Calculated properties

Calculations on W4SeTe7 (Pm) with rev-vdW-DF2 (remark: doubtful) yield an electron effective mass of 0.46 m_e.
Calculations on ZnPo (Fm-3m) with DFT (r2SCAN) yield an E_form of -0.04 eV/atom.
Calculations on HgAl4Sb4Te (R3m) with r2SCANh yield a calculated smallest valence-to-conduction band gap at the same k-point of 1.749 eV.
Calculations on tetragonal CuRh5Os2 (#139) with DFT (PBEsol) yield a density of states within about 0.4 eV of the Fermi energy of 1.291 states/eV per atom.
With EAM (force field), we obtain for Co7Au (Fm-3m) (remark: doubtful: the cell is unstable against strain in DFT) a longitudinal wave speed cL in a polycrystal of 4.801 km s⁻¹, an isotropic aggregate VS of 2.255 km s⁻¹ and a θD from elastic constants of 330.7 K.
Calculations on cubic TiCd6O8 (#225) with GLLB-SC (remark: doubtful: the differences between the cells may be largely numerical noise or rounding) yield an electron effective mass of 0.25 m_e.
With hybrid DFT (HSE06), we obtain for tetragonal PtRhV2 (#123) a density of states within about 0.2 eV of the Fermi energy of 0.654 states/eV per atom and an average Fermi velocity of 5.364 10⁵ m/s.
With DFT (r2SCAN), we obtain for tetragonal GaRuMn2 (#123) (P = 4 GPa) a density of states within about 0.4 eV of the Fermi energy of 0.466 states/eV per atom and a maximum local spin moment of 3.543 Bohr magnetons.
Calculations on Sc2MnC2 (C2/m) with AM05 (remark: doubtful: it includes the strain energy of another functional's geometry) yield an E_form of -0.46 eV/atom.
Calculations on cubic Cd3BeS4 (#215) with DFT (PBEsol) yield a shear modulus (VRH average) of 24.32 GPa, a Young's modulus (Voigt–Reuss–Hill average) of 65.28 GPa, an elastic stiffness constant C11 of 89.09 GPa, an elastic stiffness constant C12 of 58.89 GPa and an elastic stiffness constant C44 of 33.48 GPa.
Calculations on Sc6Zn6SnGe2 (C2/m) with DFT (r2SCAN) yield a volume of 18.1 Å³/atom.
With B3LYP, we obtain for tetragonal WO3 (P4/ncc) (+3.6% uniaxial strain along [100]) a calculated bandgap of 1.98 eV. Experiment gives unstrained WO3 (phase not stated) a band gap of 2.7 eV (indirect, approximate).
Calculations on rhombohedral ZrMnO3 (#161) ((0001) in-plane biaxial strain of +0.75%) with MS2 yield a maximum local spin moment of 4.440 Bohr magnetons.
With DFT (r2SCAN), we obtain for orthorhombic InGeTe2 (#74) a calculated bandgap of 0.00 eV.
Calculations on orthorhombic ScB3N4 (#38) with DD-RSH-CAM yield a calculated smallest valence-to-conduction band gap at the same k-point of 4.230 eV.
With hybrid DFT (HSE06), we obtain for trigonal Mg2Hg2SSe3 (#156) an E_form of -0.86 eV/atom.